{"formula": "La₂Rh₄Zn₅In", "sg": "Cmmm", "xc": "SG4", "remark": "doubtful: it includes the strain energy of another functional's geometry", "alloy formation enthalpy from the P6/mmm parent compounds LaRh₂Zn₃ and LaRh₂In₃ [meV/atom]": 5.270}